Calculations on the ZrS2/Al2Se3 heterobilayer with polar α-In2Se3-type Al2Se3 (1×1 stacked on 1×1, lattice mismatch accommodated by straining the polar layer, polarized away from ZrS2 with its sixfold-coordinated side in contact) with HSE06-D3(BJ) on r²SCAN+rVV10 geometries (remark: not checked against measurements) yield a ΔV (vacuum above minus vacuum below) of -2.044 V.
Calculations on single-layer WS2 on top of polar single-layer α-In2Se3 (√7×√7 on 2×2 cells, rotated by 19°, the polar layer strained to fit, the polar layer's dipole away from WS2, which lies on its sixfold side) with HSE06-D3(BJ) on r²SCAN+rVV10 geometries (remark: not checked against measurements) yield a ΔV (vacuum above minus vacuum below) of -1.161 V.